Computed values

PBEsol+SOC run on TiMo in Cmmm finished: electronic DOS in a window of about ±0.2 eV centered on the Fermi energy = 1.208 states/eV per atom, average band velocity magnitude at EF = 4.382 10⁵ m/s
r²SCAN+rVV10 run on MoZrN2 in No. 187, (10-10) biaxial strain, ε = +2% finished: electronic DOS in a window of about ±0.2 eV centered on the Fermi energy = 0.289 states/eV per atom
DFT (PBE) run on rocksalt NbC in No. 225, keeping the NbN lattice finished: electronic DOS in a window of about ±0.2 eV centered on the Fermi energy = 0.353 states/eV per atom, average band velocity magnitude at EF = 8.318 10⁵ m/s
RPBE run on CoAl in No. 129 finished: electronic DOS in a window of about ±0.2 eV centered on the Fermi energy = 0.756 states/eV per atom, average band velocity magnitude at EF = 3.087 10⁵ m/s, spin polarisation of the electronic states near the Fermi level = -36.10 %, largest atomic spin magnetic moment = 1.178 μ_B
DFT (PBE) run on SnHfSi in No. 43, under 1.5 GPa pressure finished: electronic DOS in a window of about ±0.2 eV centered on the Fermi energy = 0.340 states/eV per atom
DFT (r2SCAN) run on GaAlB2Sb4 in Pmm2 (remark: doubtful) finished: electronic DOS in a window of about ±0.2 eV centered on the Fermi energy = 0.356 states/eV per atom
DFT-LDA run on Cr3TaCN3 in P3m1, +1.6% uniaxial strain along [0001] finished: electronic DOS in a window of about ±0.2 eV centered on the Fermi energy = 0.420 states/eV per atom
DFT (PBE) run on PbSi2C2Sn in No. 156 finished: electronic DOS in a window of about ±0.2 eV centered on the Fermi energy = 0.281 states/eV per atom
DFT (PBEsol) run on rock-salt LaAs in Fm-3m, +1% uniaxial strain along [111], other dimensions held (remark: doubtful) finished: electronic DOS in a window of about ±0.2 eV centered on the Fermi energy = 0.113 states/eV per atom
DFT (PBE) run on Hg2SrAs2 in No. 139 finished: electronic DOS in a window of about ±0.2 eV centered on the Fermi energy = 0.401 states/eV per atom
DFT-LDA run on MnCoPt4Al2 in R-3m, at 10 GPa finished: electronic DOS in a window of about ±0.2 eV centered on the Fermi energy = 0.945 states/eV per atom, spin polarisation of the electronic states near the Fermi level = -55.10 %, largest atomic spin magnetic moment = 3.460 μ_B
DFT-LDA run on PbCdCu2 in No. 225 finished: electronic DOS in a window of about ±0.2 eV centered on the Fermi energy = 0.306 states/eV per atom, average band velocity magnitude at EF = 11.22 10⁵ m/s
DFT (PBEsol) run on Mo3Nb3C4 in No. 99, under 7.5 GPa pressure finished: electronic DOS in a window of about ±0.2 eV centered on the Fermi energy = 0.467 states/eV per atom
DFT (PBEsol) run on SiTa in No. 119 finished: electronic DOS in a window of about ±0.2 eV centered on the Fermi energy = 0.504 states/eV per atom, average band velocity magnitude at EF = 6.404 10⁵ m/s
DFT-LDA run on NiFeP2Br2 in No. 6, -3.6% biaxial (001) strain at constant perpendicular cell length finished: electronic DOS in a window of about ±0.2 eV centered on the Fermi energy = 0.543 states/eV per atom
DFT (PBE) run on PtIrO4 in No. 65, +2% uniaxial deformation along [100] finished: electronic DOS in a window of about ±0.2 eV centered on the Fermi energy = 0.731 states/eV per atom, elastic strain energy = 4.682 meV/atom, axial stress under uniaxial loading (tensile positive) = 6.660 GPa